Simulation summary

[MACE-MPA-0 (machine-learned potential)] Lu₂AgC (space group R3̄m, No. 166) (remark: without LO-TO splitting): highest zone-center phonon frequency = 365 cm⁻¹